| crystal | system | theory | result |
|---|---|---|---|
| aqueous [Au(C2H3O2)(H2O)] | linear, singlet, ligand bound by 1 carboxyl O; ligand, in any protonation state: acetate | ωB97M-V/SMD//B3LYP-D4 with no outer waters | Au–O(carboxyl) Wiberg bond index 0.40; Au–OH2 Wiberg bond index 0.28 |
| aqueous [Au(C3H3O4)(OH)(H2O)2]⁺ | square planar, singlet, ligand bound by 1 carboxyl O, protonated at carboxyl O; ligand, in any protonation state: malonate | ωB97M-V/SMD//B3LYP-D4 with no outer waters | Au–O(carboxyl) Wiberg bond index 0.48; gold–hydroxo Wiberg bond order (WBO) 0.60; WBI_min(Au–OH2) 0.28; max Wiberg BO for Au–aqua bonds 0.30 |